Computed values

PBEsol predicts that phosphorus incorporated on the carbon sublattice (next to 3 Mo and 3 Ti) in Ti₂MoC₂Si (space group P6̄m2) (1 out of 16) has a DOS near E_F (about ±0.4 eV) of 0.398 states/eV per atom.
BEEF-vdW gives AuCu₃ (space group I4/mmm) a DOS near E_F (about ±0.4 eV) of 0.291 states/eV per atom.
MVS predicts that Ba₆Os₂N₆O (space group R3̄) has a DOS near E_F (about ±0.4 eV) of 0.287 states/eV per atom, a spin polarization P close to the Fermi level of 97.49 % and a largest local magnetic moment (spin contribution) of 0.824 μB.
r2SCAN predicts that a neutral tantalum vacancy (site 3 of 3) in Ta₅WC₆ (space group C2/m) (36-atom simulation cell) has a DOS near E_F (about ±0.4 eV) of 0.256 states/eV per atom.
PBEsol gives magnesium incorporated on the niobium sublattice in C15 NbCr₂ (1 out of 8) a DOS near E_F (about ±0.4 eV) of 0.885 states/eV per atom.
r²SCAN+SOC gives lanthanum incorporated on the barium sublattice in Ba₂Zn₇In (space group C222) (1 out of 6) a DOS near E_F (about ±0.4 eV) of 0.553 states/eV per atom.
LDA gives tantalum incorporated on the vanadium sublattice in V₂Cr₃ (space group I4/mmm) (1 out of 10) a DOS near E_F (about ±0.4 eV) of 0.778 states/eV per atom.
MS-B86bl gives ruthenium incorporated on the iridium sublattice in Mg₃ZrIr₄ (space group P4/mmm) (1 out of 16) a DOS near E_F (about ±0.4 eV) of 0.496 states/eV per atom.